Computed values

HSE run on CaV₂O₅ (Pmmn, No. 59) finished: cutoff MFP giving half of the total lattice thermal conductivity at room temperature by the BTE with the HSE06 hybrid functional = 10.0 nm, 4-phonon scattering normalised by total scattering for heat-transporting modes at room temperature (phonon Boltzmann equation, HSE06 hybrid DFT) = 8.6 %
HSE run on ZnMnS₂ (Pmc2₁, No. 26) finished: cutoff MFP giving half of the total lattice thermal conductivity at room temperature by the BTE with the HSE06 hybrid functional = 259.8 nm, 4-phonon scattering normalised by total scattering for heat-transporting modes at room temperature (phonon Boltzmann equation, HSE06 hybrid DFT) = 20.0 %
HSE run on BeZnGe₂As₄ (I4̄2m, No. 121) finished: cutoff MFP giving half of the total lattice thermal conductivity at room temperature by the BTE with the HSE06 hybrid functional = 279.1 nm, 4-phonon scattering normalised by total scattering for heat-transporting modes at room temperature (phonon Boltzmann equation, HSE06 hybrid DFT) = 7.3 %
HSE run on NiGeO₃ (C2/c, No. 15) finished: cutoff MFP giving half of the total lattice thermal conductivity at room temperature by the BTE with the HSE06 hybrid functional = 74.3 nm, 4-phonon scattering normalised by total scattering for heat-transporting modes at room temperature (phonon Boltzmann equation, HSE06 hybrid DFT) = 4.1 %